GaLiRb2F6 in Fm-3m by PBEsol → shear modulus (Hill average) 19.59 GPa, Young's modulus (Hill average) 51.70 GPa, elastic constant C11 57.08 GPa, elastic constant C12 43.04 GPa, elastic constant C44 37.76 GPa
AgIn2BiSe2 in I-4m2 by PET-MAD-S 1.6 (machine-learned potential) → formation energy -0.32 eV/atom